First-principles data

DFT-r2SCAN predicts that the (0001) face of HfTlTe<sub>2</sub> [R-3m, #166] has a work function of 2.74 eV.

DFT-r2SCAN predicts that the (113) face of Ni<sub>4</sub>ScP<sub>3</sub> [P4/mmm, #123] (spin-restricted) has a work function of 4.25 eV.

DFT-r2SCAN gives the (310) face of Co<sub>2</sub>Fe<sub>8</sub>Si [C2/m, #12] a work function of 4.01 eV.

DFT-r2SCAN predicts that the (001) surface of TiB [Pnma] has a work function of 3.52 eV.

DFT-r2SCAN gives the (105) face of AlTc<sub>2</sub> [I4/mmm, #139] a work function of 4.38 eV.

r2SCAN+rVV10 gives the (114) face of Al<sub>6</sub>Fe<sub>5</sub> [Immm, #71] a work function of 4.40 eV.

DFT-r2SCAN gives the (001) face of Ga<sub>11</sub>S<sub>16</sub> [P-4m2, #115] a work function of 4.57 eV.

DFT-r2SCAN predicts that the (101) face of AuNb [P4/nmm, #129] has a work function of 4.18 eV.